## Mg4CrN4Se (space group I-4)
HSE06 hybrid DFT results
computed band gap E_g: 2.81 eV

## SnIr₈Si₁₃S₁₁ (space group P1)
HSE06 hybrid DFT results
computed band gap E_g: 1.02 eV

## bismuth sesquioxide (space group P4/nmm)
HSE06 hybrid DFT results
computed band gap E_g: 0.91 eV
expt.: Bi2O3 (P21/c): band gap = 2.8 eV (approximate)

## Ba₆PbCo₂W₃O₁₈ (space group P3̄m1)
HSE06 hybrid DFT results
computed band gap E_g: 3.32 eV

## Yb₂Hf₃O₈ (space group P1̄)
HSE06 hybrid DFT results
computed band gap E_g: 1.37 eV

## HfTaWC₃ (space group P6₃mc)
r2SCAN meta-GGA results
computed band gap E_g: 0.00 eV

## Sr4Mg2Sb2S3 (space group P-3m1)
HSE06 hybrid DFT results
computed band gap E_g: 1.53 eV

## PbMg8Si7F48 (space group P1)
HSE06 hybrid DFT results
computed band gap E_g: 3.08 eV

## TiVO₄(OH) (space group Cc)
r2SCAN+U+rVV10 results
computed band gap E_g: 2.89 eV

## InAlAs₂ (space group P4̄m2)
HSE06 hybrid DFT results
computed band gap E_g: 0.83 eV

## CuHf3V8O24 (space group P-1)
PBE0 results
computed band gap E_g: 3.18 eV

## PoO(TeO₃) (space group Pca2₁)
HSE06 hybrid DFT results
computed band gap E_g: 3.16 eV

## Rb₂In₆WMo₂₃Se₁₀S₁₄ (space group Pm)
HSE06 hybrid DFT results
computed band gap E_g: 0.18 eV

## Sr₂AgAsI₂ (space group P6₃/mmc)
r2SCANh results
computed band gap E_g: 1.37 eV

## Ag₂CdSiTe₃Se (space group Cm)
HSE06+D3 results
computed band gap E_g: 1.26 eV

## Sr₄O₃(O₂) (space group P4/mmm)
HSE06 hybrid DFT results
computed band gap E_g: 3.96 eV